Q: What does PBEsol+D3(BJ) give for GaZnF$_{5}$ [No. 71] (+3% uniaxial strain along [100], other dimensions held)?
A: The mean electron mass is 0.42 electron masses.

Task: estimate the DFT (PBEsol) result for ScCs$_{2}$I$_{5}$ [No. 123] (+1.5% uniaxial strain along [001], other dimensions held) (remark: doubtful).
Answer: mean electron mass 2.37 electron masses

Q: What does WC give for AlInIr$_{2}$Ti$_{2}$Mg$_{2}$ [No. 115] (-0.5% biaxial strain in the (001) plane) (remark: doubtful)?
A: The mean electron mass is 1.70 electron masses.

Task: estimate the r2SCAN+D3(BJ) result for Sn$_{2}$HfS$_{6}$ [No. 12].
Answer: mean electron mass 0.77 electron masses

Task: estimate the PBEsol+D3(BJ) result for SnSrO$_{3}$ [No. 74] (+2.4% uniaxial strain along [010]).
Answer: mean electron mass 0.35 electron masses

Q: What does revTPSS give for RhPS [Pmn21]?
A: The mean electron mass is 0.50 electron masses.

Task: estimate the GLLB-SC result for B$_{6}$As$_{5}$Sb [No. 8] (remark: doubtful).
Answer: mean electron mass 0.30 electron masses

Q: What does hybrid DFT (HSE06) give for orthorhombic BeSiN$_{2}$ [No. 33] (-1.5% biaxial strain in the (010) plane, other dimensions held)?
A: The mean electron mass is 0.44 electron masses.

Task: estimate the HSE06+D3(BJ) result for C4H6 [C2/m] (-1.5% biaxial strain in the (001) plane).
Answer: mean electron mass 0.65 electron masses

Q: What does LAK give for CuThNO [No. 129]?
A: The mean electron mass is 0.37 electron masses.

Q: What does TM give for SnCaCs$_{2}$O$_{4}$ [No. 10]?
A: The mean electron mass is 0.32 electron masses.

Task: estimate the HSE12s result for an isolated sheet of Ge$_{2}$SeTe.
Answer: mean electron mass 0.10 electron masses

Task: estimate the DFT (r2SCAN) result for TlSbP$_{2}$S$_{6}$ [No. 4].
Answer: mean electron mass 1.06 electron masses

Q: What does DFT (PBEsol) give for HfCd$_{3}$Se$_{2}$Br$_{6}$ [No. 14] (on the lattice of Hg3HfSe2Br6) (remark: doubtful)?
A: The mean electron mass is 0.76 electron masses.

Task: estimate the DFT (r2SCAN) result for OsTlBr6 [R-3m] (-0.75% uniaxial strain along [11-20]) (remark: doubtful).
Answer: mean electron mass 2.07 electron masses

Task: estimate the DFT (r2SCAN) result for MgCa$_{2}$S$_{3}$ [No. 164].
Answer: mean electron mass 0.46 electron masses

Task: estimate the mBJ result for LiNa$_{2}$SbSe$_{4}$ [No. 82].
Answer: mean electron mass 1.03 electron masses

Q: What does PBEsol+D3 give for ZnGaInO$_{4}$ [No. 160] (+0.5% biaxial strain in the (10-10) plane)?
A: The mean electron mass is 0.19 electron masses.
In the lab, unstrained ZnGaInO4 (amorphous) shows an electron mass of 0.34 m_e.

Q: What does WC give for Mg$_{2}$Pb$_{2}$SSe$_{3}$ [No. 99] (at 6 GPa)?
A: The mean electron mass is 0.24 electron masses.

Q: What does DFT (r2SCAN) give for AlCuO$_{2}$ [No. 5]?
A: The mean electron mass is 0.55 electron masses.

Q: What does r2SCAN+D3(BJ) give for La2In2O4I3Br [I4mm]?
A: The mean electron mass is 0.40 electron masses.

Q: What does hybrid DFT (HSE06) give for ZnSrC$_{2}$O$_{6}$ [No. 148]?
A: The mean electron mass is 0.88 electron masses.

Q: What does SCAN+rVV10 give for CO$_{2}$ [No. 60]?
A: The mean electron mass is 0.71 electron masses.

Task: estimate the EV93 result for MgPb$_{5}$Se$_{6}$ [No. 12] (remark: doubtful).
Answer: mean electron mass 0.22 electron masses